Computed values

1. orthorhombic Sr4Zn3Ge (Pmm2), neutral vacancy on the Zn sublattice (V_Zn) (site 1 of 3), supercell size: 32 atoms, reference: pure elements: SOGGA11 (remark: doubtful: it includes the strain energy of another functional's geometry) E_form 0.6 eV